Computed values

Crystal	Space group	System	Functional	Remark	Result
PtRuScZr	F-43m, #216	-1% biaxial strain in the (001) plane	LDA (VWN)	-	electronic density of states near the Fermi level (within about 0.2 eV) 0.721 states/eV per atom; mean carrier speed at the Fermi energy 4.405 10⁵ m/s
Au3CdZr2	P4/mmm, #123	-	r²SCAN	-	electronic density of states near the Fermi level (within about 0.2 eV) 0.706 states/eV per atom; ħω_p (directional average) 5.610 eV; Drude ħω_p (ab-plane component) 6.244 eV; directionally averaged resistivity–mean free path product 9.855 10⁻¹⁶ Ω m²; ρλ figure of merit for basal-plane transport 7.663 10⁻¹⁶ Ω m²; (ρλ)_c 23.02 10⁻¹⁶ Ω m²
CN2NbW2	Amm2, #38	-	rMS-RPBEl	-	electronic density of states near the Fermi level (within about 0.2 eV) 0.340 states/eV per atom
In4S3SeTe2	R3m, #160	-	DFT-LDA	-	electronic density of states near the Fermi level (within about 0.2 eV) 0.186 states/eV per atom
CaGa2Rh3	P6/mmm, #191	on the lattice of LaRh3Ga2	HSE	doubtful	electronic density of states near the Fermi level (within about 0.2 eV) 0.337 states/eV per atom
Ge3Ru2Si	P3m1, #156	-	HSE	-	electronic density of states near the Fermi level (within about 0.2 eV) 0.354 states/eV per atom
MoRu3TaTi	P3m1, #156	-	SOGGA	-	electronic density of states near the Fermi level (within about 0.2 eV) 1.221 states/eV per atom
L12 Ir3Ti	-	at 2 GPa	rSCAN	-	electronic density of states near the Fermi level (within about 0.2 eV) 0.658 states/eV per atom; mean carrier speed at the Fermi energy 4.878 10⁵ m/s
CaSr	R-3m, #166	on the lattice of BaCa	HSE03	-	electronic density of states near the Fermi level (within about 0.2 eV) 1.254 states/eV per atom; mean carrier speed at the Fermi energy 4.179 10⁵ m/s
Mn	R-3m, #166	at 10 GPa	WC	-	electronic density of states near the Fermi level (within about 0.2 eV) 1.345 states/eV per atom; mean carrier speed at the Fermi energy 3.038 10⁵ m/s
Pt5Ta	C2/m, #12	-3% biaxial strain in the (001) plane	r²SCAN	-	electronic density of states near the Fermi level (within about 0.2 eV) 0.567 states/eV per atom; ΔE vs. the undeformed cell 31.11 meV/atom; half-trace of the in-plane stress tensor (compression negative) -10.82 GPa
AlOSr3	Pm-3m, #221	on the lattice of Sr3InO	DFT-LDA	-	electronic density of states near the Fermi level (within about 0.2 eV) 1.034 states/eV per atom
CaGePt	Imm2, #44	at 4.5 GPa	HSE	-	electronic density of states near the Fermi level (within about 0.2 eV) 0.296 states/eV per atom
Ca3Ga2Mg3	P-62m, #189	-	EV93	-	electronic density of states near the Fermi level (within about 0.2 eV) 0.559 states/eV per atom
TiMoRu3Ir3	P4mm	on the lattice of TiMoRu3Ni3	WC	-	electronic density of states near the Fermi level (within about 0.2 eV) 0.711 states/eV per atom
MoV2S6	R-3	+0.8% uniaxial strain along [11-20]	rVV10	-	electronic density of states near the Fermi level (within about 0.2 eV) 0.654 states/eV per atom; ΔE vs. the undeformed cell 0.572 meV/atom; axial stress under uniaxial loading (tensile positive) 1.156 GPa
Ga2LaZn	P4/mmm, #123	-	r²SCAN+SOC	-	electronic density of states near the Fermi level (within about 0.2 eV) 0.413 states/eV per atom; mean carrier speed at the Fermi energy 6.402 10⁵ m/s
AlNbRu	Cmcm, #63	-	AM05	-	electronic density of states near the Fermi level (within about 0.2 eV) 0.473 states/eV per atom
GeSiSn2	R3m, #160	-	r²SCAN	-	electronic density of states near the Fermi level (within about 0.2 eV) 0.076 states/eV per atom
S2SeSn2Te	P3m1, #156	-	LAK	-	electronic density of states near the Fermi level (within about 0.2 eV) 0.167 states/eV per atom
Sr2Ni2Ru2Si3Ge	C2	-1.5% biaxial strain in the (001) plane	r²SCAN	-	electronic density of states near the Fermi level (within about 0.2 eV) 0.346 states/eV per atom; ΔE vs. the undeformed cell 4.788 meV/atom; half-trace of the in-plane stress tensor (compression negative) -3.029 GPa
Se3SnTl	P-31m, #162	-	r²SCAN+rVV10	-	electronic density of states near the Fermi level (within about 0.2 eV) 0.083 states/eV per atom
AuZn4Zr	P6/mmm, #191	+1.6% biaxial strain in the (11-20) plane	HSE	-	electronic density of states near the Fermi level (within about 0.2 eV) 0.365 states/eV per atom; ΔE vs. the undeformed cell 5.219 meV/atom; half-trace of the in-plane stress tensor (compression negative) 3.060 GPa
GaNb5	P2/m, #10	-	DFT-LDA	-	electronic density of states near the Fermi level (within about 0.2 eV) 0.882 states/eV per atom
F6NO2Pt	Cmmm, #65	at 1.5 GPa	r²SCAN	-	electronic density of states near the Fermi level (within about 0.2 eV) 0.533 states/eV per atom; spin polarization near the Fermi level -93.95 %; maximum site-projected spin moment 0.417 μ_B
Hg4SSe2Te	P4/mmm, #123	on the lattice of Pb4SSe2Te	r²SCAN	-	electronic density of states near the Fermi level (within about 0.2 eV) 0.719 states/eV per atom
AuZn3	P6_3/mmc, #194	on the lattice of PdZn3	r²SCAN+SOC	-	electronic density of states near the Fermi level (within about 0.2 eV) 0.214 states/eV per atom
PdSiTi	P-62m, #189	-	GGA-PBEsol	-	electronic density of states near the Fermi level (within about 0.2 eV) 0.558 states/eV per atom; G_Hill 88.39 GPa; Young's modulus (Voigt–Reuss–Hill average) 228.2 GPa; elastic stiffness coefficient c11 294.9 GPa; elastic stiffness coefficient c12 119.8 GPa; elastic stiffness coefficient c13 141.4 GPa
AlCuNiTi	F-43m, #216	at 4 GPa	HSE	-	electronic density of states near the Fermi level (within about 0.2 eV) 0.316 states/eV per atom; mean carrier speed at the Fermi energy 4.362 10⁵ m/s
Mg2N4TaV	P2/m, #10	-	vdW-DF-cx	-	electronic density of states near the Fermi level (within about 0.2 eV) 0.353 states/eV per atom; spin polarization near the Fermi level 48.95 %; maximum site-projected spin moment 1.169 μ_B
HfMoSi	P-62m, #189	-	HSE	-	electronic density of states near the Fermi level (within about 0.2 eV) 0.696 states/eV per atom; G_Hill 92.41 GPa; Young's modulus (Voigt–Reuss–Hill average) 239.3 GPa; elastic stiffness coefficient c11 309.0 GPa; elastic stiffness coefficient c12 129.0 GPa; elastic stiffness coefficient c13 152.3 GPa
ErTeF	P4/nmm	-	PBEsol+U	-	electronic density of states near the Fermi level (within about 0.2 eV) 1.554 states/eV per atom; spin polarization near the Fermi level -71.28 %; maximum site-projected spin moment 2.298 μ_B